First-principles data

Task: estimate the r²SCAN on r²SCAN+rVV10 geometries result for anatase TiO₂ (001) (bulk I41/amd, free-standing slab, 6 cation layers) (ε∥ = +2% (biaxial), no surface passivation) (remark: not checked against measurements; these methods wrongly put other TiO2 phases below rutile).
Answer: energy relative to the bulk rutile (P42/mnm) phase without strain 356.9 meV per cation and energy of the equally strained crystal that it was cut from relative to the bulk rutile (P42/mnm) phase without strain -18.2 meV per cation